Computed values

At the r2SCAN level, a (0001)-oriented D019 Ti3Ga surface (No. 194) shows an E_surf of 2.10 J/m2. At the r²SCAN+rVV10 level, GeIr2O6 (No. 12) shows a ΔHf of -1.09 eV/atom. According to the study of a defect (r²SCAN, against HSE06's band edges), Pt_Si in wurtzite SiC has a defect formation enthalpy at mid-gap EF under the growth conditions most favourable to the defect of 5.75 eV. According to HSE06 with spin-orbit coupling, Bi2SbTe3 (No. 164) has an Eg(HSE06) − Eg(HSE06+SOC) of 0.00 eV. According to HSEsol, SrCd15Zn16Se32 (I-4m2) has a total magnetic moment per atom of 0.00 μB/atom. According to MS2, PtZnGa (P42/mmc) has a theoretical density of 10.79 g/cm3 and a total DOS at the Fermi energy of 0.38 per eV per atom. According to r2SCAN, Nd2Fe12P7 (No. 174) (remark: 4f moments left out; the magnetic order is undecided) has a total magnetic moment per atom of 0.00 μB/atom. At the r2SCAN level, Fe3Co4Ge (No. 129) shows an average energy of a set of vacancies of 0.87 eV. At the HSE06 with spin-orbit coupling where it matters, at 300 K level, Ruddlesden–Popper Ba3Zr2O7 shows a conduction-band DOS effective mass from HSE06 of 1.05 m0. According to RPBE, a (111)-oriented Ni7Pt surface (No. 225) has a DFT-RPBE adsorption energy E_ads of C of 2.11 eV. At the HSE06 level, Pb5O4(SO4) (P21/c) shows a calculated bandgap energy of 3.50 eV. At the HSE06 level, MgSnO3 (No. 63) shows a calculated bandgap energy of 3.82 eV. Experimentally, MgSnO3 (phase not stated) has an optical gap of 3.38 eV (film, direct allowed, spray-deposited from 1:1 Mg:Sn solution, annealed at 500 C, Tauc plot).